Computed values

elementary step SiHOH* + * → OH* + SiH* on Mo(110); rev-vdW-DF2 (remark: not checked against measurements); reaction energy (each species adsorbed separately) -0.31 eV
reaction W((CH3)3CN)(N(CH3)2)2* → W((CH3)3CN)(N(CH3)2)* + N(CH3)2* on W(110); optB88-vdW//rev-vdW-DF2 (remark: this method puts whole depositions too far uphill); reaction energy (each species adsorbed separately) -0.50 eV